Computed values

P-4m2 phase of GaAlAs2 with cadmium substituted for 6.25% of its gallium atoms (6.8×10²⁰ dopants per cm³), long-range-ordered alloy, regularly spaced neutral dopants, constrained to the pristine r2SCAN cell, no SO coupling; TASK on r²SCAN geometries (remark: the same calculation in HSE06 missed its lab check); optical effective mass along c (undoped host with as many holes in rigid bands) 0.475 m_e; optical effective mass perpendicular to c (undoped host with as many holes in rigid bands) 0.480 m_e
InGaZnO4 (R3m) with Ta on 11.1% of the Zn sites (1.4×10²¹ cm⁻³), crystal with Ga and Zn in separate layers, periodic array of neutral dopants, at the undoped r2SCAN lattice, site symmetry m, no spin-orbit coupling; HSE06 on r²SCAN geometries (remark: this method missed its lab check; another form is close in energy, and other methods may prefer it); optical effective mass along c (undoped host with as many electrons in rigid bands) 1.05 m_e; optical effective mass perpendicular to c (undoped host with as many electrons in rigid bands) 0.514 m_e